Tl-site Pb (Pb_Tl) in CaO₄Tl₂ [No. 63] (substituted fraction x = 1/12) was studied in DFT-HSE06, where its calculated widest DOS gap near the Fermi level EF equals 0.783 eV and its calculated HOMO-LUMO energy gap ΔEHL equals 0.000 eV.
Within DFT-r2SCAN, a neutral Se interstitial in Ca5Se4Te [I4/m] (30-atom cell, from the pure elements) is found to have an E_f of 1.71 eV.
Within DFT-PBEsol, chalcopyrite AgAlTe₂ is found to have a second-order elastic constant C44 of 24.12 GPa, a Poisson's ratio (Hill) of 0.342, a vL (polycrystal) of 3.699 km s⁻¹, a polycrystalline shear wave velocity of 1.812 km s⁻¹ and a Debye temperature from elastic wave velocities of 195.4 K.
Within r2SCAN+D3(BJ), Sb2SeTe2 [P-1] (remark: doubtful: the gap is so narrow that the bands may be inverted) is found to have an electron band mass of 0.12 m_e.
Within DFT-r2SCAN, Ti-site Ta (Ta_Ti) in CoIrTi₂ [No. 166] (substituted fraction x = 1/16) is found to have a D(E) averaged from about 0.4 eV below to about 0.4 eV above EF of 0.539 states/eV per atom, a net spin magnetic moment per cell of 0.015 Bohr magnetons and a highest spin magnetic moment among all atomic sites of 1.595 Bohr magnetons.
The (001) surface of Ti3Zn2N [P4132] (6.8 Å film) was studied in DFT-r2SCAN, where its D(E) averaged from about 0.2 eV below to about 0.2 eV above EF equals 0.920 states/eV per atom.
Within r2SCAN+D3(BJ), a free-standing 2D crystal of NbSSe₃W [No. 31] (1 monolayer) is found to have a nearest-neighbor distance averaged over all atoms of 2.477 Å, a distance between the outermost atomic planes of 3.371 Å, a length of lattice vector a of 3.362 Å and a b-axis lattice constant of 5.817 Å.
Within PET-OMat-S (machine-learned potential), Ta substituting for Nb in Nb3S4 [P63/m] (1 in 12) is found to have a substitutional energy of 0.17 eV.